First-principles data

| crystal | symmetry | system | theory | remark | migration energy along [010] [eV] | upper bound on the 3D migration barrier [eV] | peak energy of the highest impurity–vacancy exchange step, measured from the most strongly bound impurity–vacancy pair [eV] |
|---|---|---|---|---|---|---|---|
| NbSi2 | P6222 | Cr migration by the vacancy mechanism, on Nb's site, paired with a vacancy of Nb | RPBE on r2SCAN geometries | not checked against measurements; an upper bound; activation energies built on it missed their lab check | 4.71 | 4.76 | 4.59 |